DFT results

- amorphous Ti$_{37}$Al$_{27}$C$_{36}$ with one added Sb atom, initially placed in the largest voids and relaxed, averaged over sites: DFT-r2SCAN (remark: a learned potential made the glass) magnetic moment of Sb at its equilibrium site 0 Bohr magnetons, nearest-neighbour distance from Sb at its equilibrium position 2.66 angstrom